{"formula": "zircon (ZrSiO4)", "case": "point defect La_Zr, in the q = -1 charge state", "xc": "DFT-r2SCAN", "average net Bader charge of 4 oxygen atoms at a distance of 2.3 Å from the defect centre [e]": -1.49, "average net Bader charge of 4 oxygen atoms at a distance of 2.5 Å from the defect centre [e]": -1.50, "average net Bader charge of 2 silicon atoms at a distance of 3.1 Å from the defect centre [e]": 3.19, "average net Bader charge of 4 zirconium atoms at a distance of 3.7 Å from the defect centre [e]": 2.75, "net atomic charge from Bader analysis for one Si atom 3.7 Å from the center of the defect [e]": 3.19}
{"formula": "amorphous Si3N4 (NH2: 4.3 nm⁻², NH: 4.3 nm⁻²)", "case": "O atom (in a molecule with no bond to the surface; bonded to H and C; accepting an H bond from N, donating an H bond to N) of intact adsorbed EtOH, at a coverage of 0.86/nm²", "xc": "r²SCAN on r²SCAN+rVV10 geometries", "remark": "one small patch, and a learned potential made the glass; the surface is metastable, as it has a lower form", "Bader charge on O in the ground state [e]": -1.24, "O Bader charge (core-hole state, incl. hole charge) [e]": -0.77, "adsorbate's uptake of Bader electrons in response to core ionisation (overstates the charge transfer)": 0.14}
{"formula": "hexagonal La2O3", "sg": "P-3m1", "case": "Ge on La's site next to Y on La's site, charge -3, atom: O with 4 La at 2.37 to 3.26 Å and 1 Y at 2.38 Å, 2.4 Å from the defect", "xc": "DFT-r2SCAN", "ground-state Bader charge of O [e]": -1.43, "O Bader charge variation ΔQ with respect to the perfect lattice [e]": 0.01}
{"formula": "hydroxylated monoclinic HfO2(-111), with 2.3 terminal OH and 2.3 bridging OH per nm²", "case": "O atom (bonded to C and Ti, and to Hf of the surface; one of 2 alike) of intact adsorbed Ti(OiPr)4, coverage 0.57 per nm²", "xc": "r²SCAN on r²SCAN+rVV10 geometries", "Bader charge on O in the ground state [e]": -1.20, "O Bader charge (core-hole state, incl. hole charge) [e]": -0.73, "adsorbate's uptake of Bader electrons in response to core ionisation (overstates the charge transfer)": 0.20, "max–min spread in initial-state O 1s chemical shifts among like atoms [eV]": 0.07}
{"formula": "bare NiSi(010), in the setting Pnma, whose b is the shortest axis", "case": "O atom (bonded to C; O-C 1.14 Å) of intact adsorbed Ni(CO)4, coverage 0.89 per nm²", "xc": "r²SCAN on r²SCAN+rVV10 geometries", "remark": "the thin slab distorts; the surface is metastable, as it has a lower form; partly dissociated, with a bond stretched by over 18%; at best metastable, as a reacted form is lower; a charge-transfer final state, so the main line may lie higher", "O Bader charge (core-hole state, incl. hole charge) [e]": -0.71, "adsorbate's uptake of Bader electrons in response to core ionisation (overstates the charge transfer)": 0.97}
{"formula": "hydroxyl-covered α-Al2O3(1-102) bearing 4.1 bridging and 4.1 terminal OH per nm²", "case": "surface O atom (bonded to 2 H and Al; donating 2 H bonds to O; level with the adsorbate-free surface's top heavy atom) beside reacted H2S (split into SH (on Al) and H (on O)), at a coverage of 0.82/nm²", "xc": "r²SCAN on r²SCAN+rVV10 geometries", "remark": "other products may be lower", "Bader charge on O in the ground state [e]": -1.47, "O Bader charge (core-hole state, incl. hole charge) [e]": -0.95}
{"formula": "Si(100)-(2×1), with one OH and one H on each dimer, and every OH on the same side of the row", "case": "O atom (in COS; bonded to C, and to Si of the surface) of reacted COS (inserted into a surface Si-Si bond), coverage 0.85 per nm²", "xc": "r²SCAN on r²SCAN+rVV10 geometries", "remark": "the surface is metastable, as it has a lower form; other products may be lower", "Bader charge on O in the ground state [e]": -1.40, "O Bader charge (core-hole state, incl. hole charge) [e]": -0.84, "adsorbate's uptake of Bader electrons in response to core ionisation (overstates the charge transfer)": 0.37}
{"formula": "clean (111)-oriented Cu2O surface", "case": "surface O atom (bonded to H and 3 Cu; 0.1 Å below the adsorbate-free surface's top heavy atom) beside reacted HBr (split into Br (on Cu) and H (on O)), at a coverage of 0.81/nm²", "xc": "r²SCAN on r²SCAN+rVV10 geometries", "remark": "another termination may be more stable; the surface is metastable, as it has a lower form; includes a rearrangement of the slab; other products may be lower", "Bader charge on O in the ground state [e]": -1.24, "O Bader charge (core-hole state, incl. hole charge) [e]": -0.88}
{"formula": "α-cristobalite SiO2 (101) with silanol number αOH = 4.9 nm⁻² (single silanols)", "case": "O atom (in C9H17N2O3Zr; bonded to 2 O) of the adsorbed product of the step O-Zr(C5H5)(NMe2)2* + O3 → O-Zr(NMe2)2(C5H5O3)* (earlier: ZrCp(NMe2)3 binds at O-H and loses NMe2 as HNMe2), at a coverage of 0.61/nm²", "xc": "r²SCAN on r²SCAN+rVV10 geometries", "remark": "the product may have lower forms; less sure, as electrons probably drifted into a level that the hole pulls down", "O Bader charge (core-hole state, incl. hole charge) [e]": -0.01, "adsorbate's uptake of Bader electrons in response to core ionisation (overstates the charge transfer)": 0.09}
{"formula": "HfO2 (monoclinic, (010) orientation) between TiN(001) electrode layers", "case": "O atom (bonded to 1 Mg at 1.92 Å, 1 Hf at 1.95 Å and 1 Ti at 1.96 Å; bonded to the added Mg; 2.0 Å into the monoclinic HfO2(010) from the electrode's outer plane) at Mg on Hf's site (3.2 Å into the monoclinic HfO2(010) from the electrode's outer plane) in a stack", "xc": "DFT-r2SCAN", "remark": "one small model of the interface; the stack has a lower, rebuilt form", "Bader charge on O in the ground state [e]": -1.35, "occupancy gain of the atom carrying the core hole (states within about ±1 eV of EF)": -0.01}
{"formula": "bare Cu(111)", "case": "O atom (bonded to C; one of 2 alike) of intact adsorbed RuCpEt(CO)2, coverage 1.14 per nm²", "xc": "r²SCAN on r²SCAN+rVV10 geometries", "Bader charge on O in the ground state [e]": -1.16, "O Bader charge (core-hole state, incl. hole charge) [e]": -0.76, "adsorbate's uptake of Bader electrons in response to core ionisation (overstates the charge transfer)": 0.89}
{"formula": "hydroxylated (010) face of beta-Ga2O3 bearing 5.8 terminal and 5.8 bridging OH groups per square nanometer", "case": "O atom (in C2H6GaO3; bonded to 2 O; accepting an H bond from O) of the adsorbed product of the step O-GaMe2* + O3 → O-GaMe(OOOMe)* (earlier: GaMe3 binds at O-H and loses Me as CH4), at a coverage of 0.73/nm²", "xc": "r²SCAN on r²SCAN+rVV10 geometries", "remark": "the product may have lower forms", "Bader charge on O in the ground state [e]": -0.10}
{"formula": "ZrO2(-111) (monoclinic, hydroxylated, bridging OH at 4.5 nm⁻²)", "case": "O atom (bonded to C and Hf, and to Zr of the surface; one of 2 alike) of intact adsorbed Hf(OMe)4, at a coverage of 0.75/nm²", "xc": "r²SCAN on r²SCAN+rVV10 geometries", "remark": "a bond of the surface opens", "Bader charge on O in the ground state [e]": -1.25, "O Bader charge (core-hole state, incl. hole charge) [e]": -0.74, "adsorbate's uptake of Bader electrons in response to core ionisation (overstates the charge transfer)": 0.19, "max–min spread in initial-state O 1s chemical shifts among like atoms [eV]": 0.06}
{"formula": "bare (10-10) facet of hexagonal wurtzite ZnO", "case": "surface O atom (bonded to H and 3 Zn; level with the adsorbate-free surface's top heavy atom) beside the adsorbed product of the step MeOH → OMe* + H* (MeOH dissociates at a bond to H), at a coverage of 0.75/nm²", "xc": "r²SCAN on r²SCAN+rVV10 geometries", "remark": "the product may have lower forms", "Bader charge on O in the ground state [e]": -1.30, "O Bader charge (core-hole state, incl. hole charge) [e]": -0.85}
{"formula": "tantalum diboride (TaB2)", "sg": "P6/mmm", "case": "point defect O_i, most stable position, O coordination: 2 B", "xc": "DFT-r2SCAN", "remark": "the real crystal is probably full of vacancies, unlike this ideal one", "net Bader charge of oxygen [e]": -1.68, "volume of the O atom's Bader basin [Å³]": 8.1}
{"formula": "(111)-oriented bixbyite In2O3 with a bare surface", "case": "surface O atom (bonded to H and 3 In; 0.1 Å above the adsorbate-free surface's top heavy atom) beside reacted H2O2 (split into HO2 (on In) and H (on O)), at a coverage of 0.56/nm²", "xc": "r²SCAN on r²SCAN+rVV10 geometries", "remark": "other products may be lower", "Bader charge on O in the ground state [e]": -1.32, "O Bader charge (core-hole state, incl. hole charge) [e]": -0.87}
{"formula": "tetragonal strontium titanate", "sg": "I4/mcm", "case": "point defect Nb_Ti, charge +1, atom: O with 1 Nb at 1.96 Å, 1 Ti at 2.01 Å and 4 Sr at 2.67 to 2.94 Å, 2.0 Å from the defect", "xc": "DFT-r2SCAN", "ground-state Bader charge of O [e]": -1.30, "O Bader charge variation ΔQ with respect to the perfect lattice [e]": 0.01}
{"formula": "rutile titanium dioxide", "sg": "P4_2/mnm", "case": "F_O–V_Ti, in the q = -3 charge state", "xc": "DFT-r2SCAN", "net atomic charge from Bader analysis for one O atom 2.2 Å from the center of the defect [e]": -1.02, "net atomic charge from Bader analysis for one Ti atom 2.2 Å from the center of the defect [e]": 2.33, "average net Bader charge of 2 oxygen atoms at a distance of 2.3 Å from the defect centre [e]": -0.99, "net atomic charge from Bader analysis for one O atom 2.5 Å from the center of the defect [e]": -1.02, "net atomic charge from Bader analysis for one Ti atom 2.8 Å from the center of the defect [e]": 2.33, "average net Bader charge of 4 oxygen atoms at a distance of 3.0 Å from the defect centre [e]": -1.17}
{"formula": "HfZrO4", "sg": "Pc", "case": "F on O's site next to Ta on Hf's site, polar orthorhombic phase, Hf and Zr in alternate (001) planes, charge -2, on the O site with 2 Hf at 2.13 to 2.25 Å and 2 Zr at 2.13 to 2.26 Å", "xc": "DFT-r2SCAN", "average net Bader charge of 2 oxygen atoms at a distance of 1.8 Å from the defect centre [e]": -1.32, "net atomic charge from Bader analysis for one O atom 2.5 Å from the center of the defect [e]": -1.30, "net atomic charge from Bader analysis for one O atom 2.6 Å from the center of the defect [e]": -1.33, "net atomic charge from Bader analysis for one O atom 2.7 Å from the center of the defect [e]": -1.30, "net atomic charge from Bader analysis for one Hf atom 2.8 Å from the center of the defect [e]": 2.66, "net atomic charge from Bader analysis for one Zr atom 2.8 Å from the center of the defect [e]": 2.66}
{"formula": "germanium (100) surface (2×1) whose dimers each carry one hydrogen atom and one OH group, with all the groups on the same side of the row", "case": "surface O atom (bonded to H and Ge, and to Zr of the adsorbate; 0.1 Å above the adsorbate-free surface's top heavy atom) beside the adsorbed product of the step O-H* + ZrCl4 → O-ZrCl3* + HCl, at a coverage of 0.78/nm²", "xc": "r²SCAN on r²SCAN+rVV10 geometries", "remark": "the product may have lower forms", "Bader charge on O in the ground state [e]": -1.26, "O Bader charge (core-hole state, incl. hole charge) [e]": -1.03}
{"formula": "hydroxylated MgO(111) (13.1 bridging OH/nm²)", "case": "surface O atom (bonded to H and 3 Mg, and to In of the adsorbate; donating 2 H bonds to O; 0.2 Å above the adsorbate-free surface's top heavy atom) beside intact adsorbed InMe3, at a coverage of 1.09/nm²", "xc": "r²SCAN on r²SCAN+rVV10 geometries", "Bader charge on O in the ground state [e]": -1.46, "O Bader charge (core-hole state, incl. hole charge) [e]": -0.94}
{"formula": "α-quartz GeO2", "sg": "P3121", "case": "F on O's site next to Y on Ge's site, charge -2", "xc": "DFT-r2SCAN", "average net Bader charge of 3 oxygen atoms at a distance of 3.5 Å from the defect centre [e]": -1.26, "net atomic charge from Bader analysis for one Ge atom 3.7 Å from the center of the defect [e]": 2.48, "net atomic charge from Bader analysis for one Ge atom 3.9 Å from the center of the defect [e]": 2.51, "net atomic charge from Bader analysis for one O atom 3.9 Å from the center of the defect [e]": -1.26, "net atomic charge from Bader analysis for one Ge atom 4.4 Å from the center of the defect [e]": 2.49}